Computed values

crystal & system & functional & remark & result \\
\hline
amorphous InGaZnO4 & O atom (neighbours Ga at 2.03 Å (which has 6 O), In at 2.12 Å (5 O), In at 2.18 Å (6 O), In at 2.50 Å (6 O)), melt-quench model no. 4, without defects, 1 eV smearing, energy calibration from the experimental ZnO peak position & LAK with a full core hole on r2SCAN geometries & such values missed their lab check; a learned potential made the glass & onset energy of the oxygen K-edge NEXAFS spectrum at the 0.25 Mb level 531.51 eV; absorption-weighted mean photon energy ⟨E⟩ at the O K edge from 528 to 548 eV 538.31 eV; energy of the 1st of 2 peaks in the oxygen K-edge X-ray absorption spectrum 533.0 eV; energy of the 2nd of 2 peaks in the O K-edge XANES 538.7 eV \\
SiO2(101) surface (α-cristobalite) bearing 4.9 OH/nm² as single silanols & reaction O-MoCl4* + SiH4 → O-MoHCl3* + SiH3Cl (ligand swap with a co-reactant; following O-H* + MoCl5 → O-MoCl4* + HCl; the grafted Mo is bonded to one O of the surface), in-plane supercell area 1.63 nm² & HSE06-D3(BJ)//r2SCAN+rVV10 with a CCSD(T) cluster correction & not checked against measurements & adsorption energy before reaction, E(adsorbed) − E(separated) -0.19 eV; overall reaction energy, from separated reactants to separated products -0.07 eV; ΔE_rxn from the separated reactants to the adsorbed products, prior to desorption -0.53 eV; desorption energy of the gaseous product 0.47 eV \\
N2H4* dissociation to 2 NH2* on Mo(110) pre-covered with 6.2 Br atoms/nm² & slab cell with a surface area of 1.12 nm² & RPBE//rev-vdW-DF2 & any barrier to entering the layer is left out & apparent activation barrier, referenced to the gas-phase reactant 0.08 eV \\
m-HfO2 & iron interstitial (Fe_i), charge +1, spin 3/2, about Ci symmetry, nucleus: Fe with 4 O at 2.01 to 2.04 Å and 2 Hf at 2.48 Å, part of the defect and with the most spin & DFT-HSE06 & transition-metal guests' couplings missed their lab check; the orbital term is left out, and may be large & ⁵⁷Fe principal HFCC (least of the three by magnitude) -9.12 MHz; ⁵⁷Fe hyperfine coupling constant A_2 (principal values A_1, A_2, A_3 in order of magnitude) -15.4 MHz; largest-magnitude principal component of A(⁵⁷Fe) -37.8 MHz; core spin-polarisation part of the isotropic HFCC a_iso of ⁵⁷Fe -31.6 MHz \\